crystal & case & theory & remark & length of the hop over the barrier [Å] & largest net move of an atom of the glass in the hop over the barrier [Å] & barrier of that single hop from its shallower side (at coarser settings) [eV] & barrier of that single hop from its deeper side (at coarser settings) [eV] \\
\hline
HfSiO$_4$ (amorphous) & one Kr atom, closest guest–host pair Kr···O at 2.74 Å, in one cell's bottleneck, bounded by a ring of 2 Hf, 5 Si and 7 O and centred 2.26 Å from the nearest atom of the glass without the guest & r2SCAN+rVV10 & a learned potential made the glass & 4.0 & 0.4 & 0.83 & 0.85 \\